Relaxed structures from a DFT study of interstitial O near the interface of Al2O3 on GaN(0001)

They can include metastable forms and reference structures, such as a clean host or a free molecule. Learned potentials proposed many of the starting structures, and made any amorphous part.

A periodic cell (Al104Ga150H8N150O159, charge +1, net moment 1 μB), relaxed in HSE06:
571
Lattice="11.037 11.47 0 -11.92 11.47 0 -0.3313 -0.3754 23.6772" pbc="T T T"
N -3.625 5.497 0.044
N 0.791 10.082 0.046
N -4.051 16.974 0.034
N 0.358 21.565 0.04
N 2.533 4.011 0.069
N -0.531 4.782 0.124
N 6.966 8.563 0.147
N -3.169 13.927 0.11
N 8.293 13.927 0.117
N 2.082 15.473 0.079
N -0.962 16.259 0.123
N 0.331 1.691 0.19
N 4.757 6.282 0.155
N -4.52 8.558 0.155
N -7.574 9.37 0.19
N 3.901 9.36 0.186
N -5.38 11.646 0.241
N 6.093 11.641 0.234
N -0.103 13.154 0.195
N 4.302 17.737 0.168
N 1.679 7.063 0.262
N -1.439 7.831 0.301
N -2.326 10.89 0.286
N 9.157 10.897 0.274
N 1.243 18.535 0.254
N -1.869 19.308 0.284
Ga -8.931 10.633 0.746
Ga 2.543 10.624 0.741
Ga -6.758 12.959 0.671
Ga 4.712 12.952 0.669
Ga -9.763 13.662 0.671
Ga 1.717 13.663 0.701
Ga -4.548 15.212 0.662
Ga 6.903 15.208 0.671
Ga -7.576 15.948 0.7
Ga 3.866 15.94 0.747
Ga -1.011 3.008 0.769
Ga 1.217 5.244 0.781
Ga -1.912 6.004 0.798
Ga -4.931 6.754 0.768
Ga 3.48 7.572 0.816
Ga 0.336 8.356 0.842
Ga -5.812 9.833 0.829
Ga 5.665 9.827 0.821
Ga -0.515 11.336 0.798
Ga 7.853 12.198 0.847
Ga -1.437 14.481 0.767
Ga 0.786 16.715 0.799
Ga -2.337 17.479 0.795
Ga -5.352 18.228 0.758
Ga 3.038 19.047 0.816
Ga -0.096 19.832 0.83
Ga -0.954 22.808 0.793
Ga -2.8 9.088 0.885
Ga 8.69 9.089 0.871
Ga -3.618 12.206 0.852
N 2.102 2.201 2.656
N -0.988 2.973 2.728
N 1.216 5.255 2.746
N -4.96 6.795 2.73
N -8.939 10.636 2.717
N 2.536 10.618 2.71
N -0.529 11.373 2.743
N 10.951 11.375 2.736
N -6.741 12.92 2.671
N 4.738 12.911 2.662
N 1.673 13.671 2.673
N -1.405 14.444 2.719
N -4.494 15.204 2.663
N 6.944 15.2 2.675
N -7.547 15.978 2.65
N 3.86 15.963 2.711
N 0.79 16.737 2.742
N -2.295 17.491 2.748
N -5.367 18.268 2.719
N -1.882 6.019 2.753
N 3.43 7.554 2.764
N 0.349 8.322 2.784
N -2.763 9.094 2.811
N 8.729 9.096 2.795
N -5.835 9.863 2.767
N 5.642 9.852 2.761
N -3.634 12.166 2.781
N 7.839 12.161 2.775
N 2.991 19.041 2.755
N -0.085 19.807 2.767
Ga 2.605 3.985 3.193
Ga 0.342 1.695 3.348
Ga 4.79 6.288 3.333
Ga 2.987 12.404 3.34
Ga -6.243 14.688 3.31
Ga 5.187 14.685 3.329
Ga -0.563 4.75 3.373
Ga -3.661 5.501 3.352
Ga 1.667 7.033 3.395
Ga -1.434 7.806 3.389
Ga -4.532 8.573 3.406
Ga 6.965 8.578 3.393
Ga -7.613 9.363 3.371
Ga 3.864 9.354 3.371
Ga 0.791 10.113 3.399
Ga -2.304 10.887 3.4
Ga 9.174 10.885 3.388
Ga -5.415 11.661 3.371
Ga 6.057 11.654 3.362
Ga -8.496 12.421 3.35
Ga -0.083 13.167 3.357
Ga -3.175 13.955 3.367
Ga 8.267 13.953 3.368
Ga 2.105 15.446 3.359
Ga -0.971 16.222 3.384
Ga -4.064 16.974 3.352
Ga 4.31 17.746 3.354
Ga 1.229 18.517 3.391
Ga -1.858 19.278 3.384
Ga 0.352 21.586 3.401
N 3.01 4.111 5.078
N 0.266 1.644 5.308
N -0.666 4.764 5.342
N -3.691 5.52 5.308
N 4.839 6.37 5.292
N -1.437 7.811 5.348
N 6.982 8.615 5.336
N 3.851 9.344 5.327
N -7.618 9.358 5.325
N 0.775 10.109 5.346
N 9.156 10.87 5.336
N 6.06 11.647 5.314
N -5.414 11.656 5.324
N -8.526 12.43 5.325
N 2.978 12.398 5.302
N -0.082 13.155 5.317
N -3.133 13.922 5.326
N 8.268 13.936 5.328
N -6.151 14.664 5.276
N 5.183 14.69 5.292
N 2.094 15.448 5.319
N -0.969 16.216 5.34
N -4.048 16.991 5.312
N 4.293 17.76 5.309
N 1.216 18.511 5.341
N -1.856 19.281 5.338
N 0.336 21.575 5.349
N 1.639 7.026 5.372
N -4.527 8.591 5.351
N -2.302 10.882 5.35
Ga 4.733 12.914 5.946
Ga 3.862 15.968 5.926
Ga -7.288 16.051 5.927
Ga -1.009 2.951 5.978
Ga -1.968 6.051 5.965
Ga -4.989 6.806 5.953
Ga 3.438 7.552 5.951
Ga 0.317 8.35 5.987
Ga -2.754 9.102 5.979
Ga 8.747 9.091 5.975
Ga -5.854 9.876 5.966
Ga 5.627 9.866 5.951
Ga -8.936 10.614 5.98
Ga 2.538 10.627 5.974
Ga 10.9 11.338 5.993
Ga -0.539 11.392 5.994
Ga 7.826 12.143 5.957
Ga -3.637 12.152 5.968
Ga -6.737 12.932 5.956
Ga 1.666 13.666 5.976
Ga -1.383 14.428 5.983
Ga -4.425 15.197 5.959
Ga 6.936 15.205 5.951
Ga 0.786 16.728 5.989
Ga -2.289 17.496 5.966
Ga -5.326 18.31 5.951
Ga 2.977 19.037 5.953
Ga -0.098 19.785 5.989
N 2.132 3.916 6.085
Ga 0.964 5.383 6.052
Ga -9.963 13.459 6.109
N -7.533 15.997 7.839
N -0.102 -0.117 7.949
N -0.963 2.959 7.944
N -4.078 3.741 7.903
N -1.908 6.033 7.92
N -4.961 6.821 7.899
N 6.552 6.821 7.895
N -8.063 7.565 7.902
N 3.408 7.552 7.902
N 0.323 8.32 7.943
N -2.731 9.094 7.93
N -5.859 9.886 7.915
N 5.624 9.873 7.9
N -8.952 10.605 7.929
N 2.521 10.622 7.923
N -3.639 12.14 7.925
N 7.843 12.134 7.911
N -6.757 12.922 7.904
N 4.724 12.915 7.894
N 1.651 13.664 7.938
N -1.395 14.419 7.946
N -4.487 15.207 7.91
N 3.863 15.976 7.871
N -2.309 17.489 7.918
N -0.101 19.776 7.942
N -3.162 20.553 7.925
O 1.074 5.364 8.048
N -0.53 11.377 7.952
N -9.869 13.552 8.036
N 0.773 16.726 7.961
Ga 2.609 3.919 8.314
Ga -2.768 2.443 8.542
Ga -6.729 6.293 8.496
Ga 4.786 6.311 8.497
Ga -4.519 8.621 8.526
Ga 6.976 8.619 8.524
Ga -7.621 9.346 8.548
Ga 3.861 9.368 8.537
Ga 6.059 11.668 8.549
Ga -6.259 14.689 8.521
Ga 5.178 14.698 8.507
Ga 2.122 15.443 8.546
Ga -3.682 5.533 8.569
Ga 1.674 7.162 8.636
Ga -1.441 7.799 8.598
Ga -10.7 10.073 8.619
Ga 0.775 10.103 8.621
Ga -2.297 10.882 8.588
Ga 9.173 10.864 8.587
Ga -5.418 11.673 8.574
Ga -8.482 12.35 8.625
Ga 2.974 12.398 8.587
Ga -0.093 13.139 8.639
Ga -3.171 13.917 8.551
Ga -1.015 16.216 8.585
Ga -4.07 17 8.564
Ga 1.227 18.52 8.579
Ga -1.859 19.255 8.59
Ga 0.292 1.628 8.679
Ga -0.722 4.73 8.652
N 2.581 3.99 10.358
N -6.707 6.312 10.418
N 4.779 6.328 10.409
N -6.299 14.717 10.444
N 5.18 14.72 10.432
N -2.747 2.458 10.475
N -3.677 5.534 10.527
N -1.421 7.752 10.543
N -4.505 8.67 10.457
N 6.981 8.668 10.452
N -7.636 9.366 10.486
N 3.845 9.377 10.472
N -2.271 10.884 10.534
N 9.206 10.882 10.531
N -5.455 11.727 10.53
N 6.043 11.717 10.491
N 2.949 12.392 10.54
N -3.184 13.924 10.485
N 2.15 15.441 10.506
N -4.113 17.004 10.525
N -1.859 19.222 10.543
N 0.31 1.625 10.643
N -0.624 4.743 10.574
N 1.691 7.034 10.568
N -10.689 10.015 10.582
N 0.793 10.014 10.58
N -8.52 12.38 10.564
N -0.102 13.1 10.636
N -1.051 16.212 10.559
N 1.248 18.495 10.561
Ga 4.35 4.558 11.03
Ga 1.227 5.202 10.971
Ga 0.776 16.683 11.009
Ga 2.107 2.228 11.118
Ga -4.1 3.716 11.057
Ga -4.982 6.872 11.08
Ga 6.509 6.873 11.082
Ga -7.998 7.578 11.094
Ga 3.497 7.596 11.092
Ga -2.722 9.11 11.105
Ga 8.767 9.107 11.101
Ga -5.865 9.923 11.082
Ga 5.625 9.928 11.063
Ga -4.533 15.19 11.052
Ga 3.925 16.02 11.078
Ga -1.023 2.919 11.175
Ga -8.952 10.596 11.221
Ga 2.53 10.612 11.214
Ga -3.649 12.144 11.181
Ga 7.829 12.141 11.172
Ga -6.8 12.999 11.209
Ga 4.703 12.983 11.161
Ga 1.676 13.681 11.212
Ga -1.449 14.398 11.153
Ga -1.965 6.031 11.298
Ga 0.32 8.241 11.269
Ga -12.001 11.259 11.313
Ga -0.519 11.265 11.311
Ga -2.39 17.49 11.279
Ga -0.11 19.701 11.259
H -3.614 12.1 12.72
H 7.873 12.115 12.712
O 1.108 5.022 12.805
O -4.897 7.382 12.841
O 6.585 7.408 12.839
O 0.656 16.503 12.84
O -7.599 7.491 12.892
O 3.896 7.536 12.884
O -2.41 8.947 12.925
O -6.177 9.986 12.893
O 5.323 10.03 12.871
O 4.373 13.362 12.942
O -4.615 14.833 12.872
O 6.876 14.831 12.875
O 4.312 16.222 12.926
O -7.151 16.271 12.879
O -2.84 20.442 12.929
O 1.863 2.462 12.956
O -7.232 13.49 12.984
O 1.399 13.937 13.05
O -1.068 3.006 13.096
O -2.444 6.131 13.146
O 0.218 7.83 13.15
O -0.251 10.682 13.1
O -8.931 10.807 13.094
O 2.544 10.822 13.095
O -1.529 14.479 13.085
O -2.889 17.614 13.138
O -0.69 22.184 13.104
O -0.213 19.324 13.165
Al -3.344 7.666 13.681
Al 5.155 14.75 13.749
Al -3.775 19.154 13.669
Al 0.569 3.562 13.765
Al -6.191 8.373 13.816
Al 5.3 8.426 13.81
Al -6.304 14.823 13.753
Al 0.066 15.065 13.794
Al -2.751 2.912 13.897
Al 4.061 6.09 13.895
Al 0.858 6.367 13.919
Al 4.156 10.948 13.943
Al -3.202 14.376 13.898
Al 3.586 17.527 13.923
Al 0.398 17.85 13.944
Al -7.344 10.872 13.982
Al -0.917 9.181 14.085
Al -1.345 20.68 14.081
Al -10.342 11.133 14.309
Al 1.126 11.077 14.326
Al -8.942 13.84 14.367
Al 2.381 13.848 14.545
O 2.456 6.191 14.721
O -3.247 12.799 14.748
O -0.252 5.25 14.84
O 8.229 12.81 14.759
O -0.728 16.705 14.829
O 1.986 17.663 14.77
Al -2.115 5.744 14.928
O -4.524 8.621 14.856
O 6.98 8.64 14.852
Al -2.58 17.219 14.919
O -7.236 9.401 14.997
O 4.274 9.463 14.972
O -6.358 11.936 14.986
O 5.111 11.958 15.024
O 3.674 15.029 15.005
O -7.756 15.096 14.985
O -6.392 6.847 15.06
O 5.083 6.888 15.064
O -1.859 7.63 15.107
O -2.268 19.107 15.106
O 0.457 0.78 15.198
O -2.51 4.041 15.177
O 0.688 9.549 15.23
O -2.045 10.239 15.209
O 9.465 10.277 15.23
O -8.813 12.196 15.161
O -0.004 12.21 15.197
O 2.63 12.19 15.209
O -5.237 14.447 15.214
O 6.221 14.455 15.223
O -2.944 15.503 15.181
O 0.276 21.092 15.234
O 1.461 3.109 15.273
Al -1.764 11.958 15.371
Al 9.74 12.008 15.379
O 0.898 14.593 15.364
Al -4.878 12.64 15.581
Al 6.601 12.653 15.595
O -3.939 5.961 15.69
O -4.395 17.423 15.655
Al -3.525 9.642 15.934
Al 7.986 9.652 15.937
Al -4.989 7.326 16.132
Al 6.514 7.342 16.123
Al -4.018 4.237 16.284
Al -4.455 15.699 16.291
Al 2.494 6.531 16.454
Al -7.397 12.316 16.485
Al 4.08 12.318 16.507
Al 1.973 17.951 16.521
Al 0.7 2.051 16.605
Al -0.088 5.186 16.639
O -4.212 11.101 16.552
O 7.265 11.096 16.555
Al 0.183 13.422 16.645
Al -0.611 16.52 16.633
Al -7.42 9.151 16.686
Al 4.11 9.196 16.66
Al -7.587 15.436 16.716
Al 3.905 15.419 16.732
O -1.105 1.579 16.791
O 0.776 6.705 16.779
O 2.667 8.229 16.827
O -1.588 12.906 16.837
O -8.906 8.209 16.86
Al 0.947 8.9 16.864
O 0.303 17.939 16.916
Al 0.538 20.582 16.892
O -1.706 5.845 16.962
Al -1.909 7.619 17.038
O -2.195 17.296 16.952
Al -2.293 19.08 17.031
O -3.543 8.29 17.092
O 7.986 8.288 17.078
O -5.761 12.907 17.19
O 5.73 12.922 17.211
O -8.094 13.837 17.273
O 3.378 13.826 17.292
O 3.202 5.222 17.393
O -6.167 8.041 17.359
O 5.357 8.081 17.355
O -0.758 8.895 17.442
O -6.006 15.993 17.361
O 5.48 15.983 17.373
O 2.794 16.676 17.418
O -1.144 20.374 17.438
O 0.184 3.679 17.475
O -7.497 10.761 17.456
O 4.006 10.772 17.48
O -0.465 15.011 17.512
O -2.962 3.843 17.764
O -3.412 15.291 17.771
Al -1.96 2.453 18.016
Al -2.346 13.934 18.021
Al -4.765 11.841 18.071
Al 6.702 11.822 18.071
O -10.395 12.904 18.13
O 1.079 12.854 18.122
O 1.521 9.789 18.448
O -9.922 9.871 18.471
Al -2.413 5.361 18.707
O 8.067 12.636 18.734
O -3.416 12.658 18.75
Al -2.857 16.829 18.695
O -1.812 7.196 19.014
Al -8.611 13.795 18.962
Al 2.835 13.776 18.971
O -2.218 18.685 18.991
Al -6.413 7.679 19.077
Al 5.073 7.692 19.063
Al -1.198 9.331 19.114
Al -1.629 20.798 19.113
O -5.567 10.801 19.245
Al 1.1 11.408 19.175
Al -10.375 11.47 19.2
Al -6.028 16.111 19.187
Al 5.443 16.104 19.201
Al 0.336 3.488 19.345
O 5.921 10.795 19.263
O -0.628 11.034 19.306
O -1.062 22.519 19.293
O -0.914 2.232 19.449
O 2.167 3.685 19.39
O -0.767 4.961 19.447
Al 2.924 5.338 19.369
O -6.833 6.012 19.429
O 4.644 6.02 19.401
O 1.643 6.642 19.429
O -7.735 8.823 19.42
O 3.743 8.817 19.437
O -2.791 10.126 19.384
O 8.702 10.128 19.375
Al -7.383 10.66 19.357
Al 4.103 10.651 19.374
Al -0.137 14.942 19.391
O 1.684 15.145 19.351
O -1.212 16.432 19.447
Al 2.486 16.785 19.378
O -1.359 13.672 19.507
O 1.237 18.119 19.465
Al 1.93 8.444 19.65
O -8.52 12.08 19.6
O 2.943 12.054 19.601
Al 1.5 19.925 19.648
O -3.947 5.193 19.711
Al -2.057 11.98 19.685
Al 9.436 11.994 19.679
O -7.098 14.742 19.668
O 4.353 14.743 19.675
O -4.386 16.679 19.7
Al -0.225 6.67 19.835
Al -0.635 18.139 19.806
O -4.99 8.107 19.948
O 6.499 8.102 19.942
Al -4.366 9.695 19.875
Al 7.129 9.686 19.868
O 0.089 8.496 20.094
O -0.327 19.98 20.073
O -10.337 11.2 21.134
O 1.141 11.159 21.13
O 0.535 3.625 21.302
O 3.043 5.164 21.3
O -7.5 10.626 21.323
O 3.976 10.62 21.332
O -5.174 13.571 21.339
O 6.286 13.567 21.348
O 0.092 15.099 21.313
O 2.603 16.598 21.304
O -2.596 12.103 21.417
O 8.889 12.119 21.406
O 2.03 8.63 21.471
O -9.441 8.661 21.468
O 2.952 13.745 21.547
Al -6.668 14.414 21.544
O 5.358 16.241 21.537
O -6.114 16.252 21.528
O -2.521 3.855 21.588
O -0.713 6.311 21.568
O -4.242 9.761 21.644
O 7.254 9.762 21.636
O -8.503 13.761 21.555
Al 4.788 14.412 21.551
O -2.954 15.335 21.584
Al -4.315 16.606 21.644
O -1.136 17.794 21.55
Al -3.884 5.129 21.65
O -3.469 6.919 21.735
O -6.657 7.645 21.746
O 4.834 7.652 21.739
Al -8.75 11.933 21.67
Al 2.711 11.916 21.672
O -3.896 18.397 21.724
O -1.879 20.742 21.745
Al 2.241 3.653 21.834
O -1.456 9.26 21.763
Al 0.47 9.58 21.771
Al 0.041 21.073 21.767
Al -0.874 4.51 21.91
Al -4.854 8.073 21.893
Al 6.635 8.076 21.887
Al -3.565 13.61 21.899
Al 7.896 13.61 21.908
Al 1.791 15.108 21.865
Al -1.311 15.998 21.916
Al 4.484 5.909 21.972
Al -7.818 9.011 22.011
Al 3.656 9 22.003
Al 4.032 17.366 21.981
Al -2.716 10.479 22.142
Al 8.775 10.487 22.13
Al -2.286 19.003 22.135
Al -1.862 7.526 22.151
H -0.035 1.295 22.849
H 1.345 6.722 22.921
H -5.675 11.239 22.899
H 5.797 11.234 22.892
H -0.458 12.758 22.854
H 0.907 18.186 22.913
N -8.823 11.984 23.649
N -6.64 14.33 23.637
N 2.645 11.977 23.652
N 4.811 14.334 23.653
